Simulation summary

formula	space group	case	method	result
monoclinic C8H10N2	P2_1/c	-	rVV10	theoretical Eg^dir 5.947 eV
monoclinic In4NP2Sb	Pm	-	r2SCAN	volume per atom 25.0 Å^3/atom
tetragonal intermetallic Y2Zn2In	P4/mbm	-	r2SCAN-L	theoretical band gap 0.00 eV
L12 FePd3	-	external pressure of 2.5 GPa	PBEsol	volume per atom 13.8 Å^3/atom